Simulation summary

formula & space group & theory & spectral position of the reflectivity minimum [nm] & reflectance at the dip minimum [%] \\
\hline
CaPtGaSn & #36 & r²SCAN & 490 & 45 \\
YCoNiB$_{2}$ & #119 & r²SCAN & 520 & 42 \\